## Cu₃TaS₄ (copper tantalum sulfide) in Pmn2₁
r2SCAN results
mean Bader basin volume (Cu): 13.5 Å³
mean Bader basin volume (Ta): 14.8 Å³
mean Bader basin volume (S): 23.7 Å³